Calculated properties

Formula & Space group & Functional & Result \\
\hline
Al$_{2}$Au$_{2}$Sc & I4/mmm & DFT (r2SCAN) & states at Fermi level with spin-orbit coupling 0.54 per eV per atom \\
Ru$_{5}$TaHf$_{2}$Si$_{2}$ & P4/mbm & DFT (r2SCAN) & states at Fermi level with spin-orbit coupling 0.34 per eV per atom; cohesive energy with spin-orbit coupling 6.71 eV/atom \\